Simulation summary

## trigonal ruthenium iridium fluoride (RuIrF$_{6}$) (P312, no. 149)
DFT (r2SCAN) results
spacing between the uppermost valence band and the next one of like spin: 0.00 eV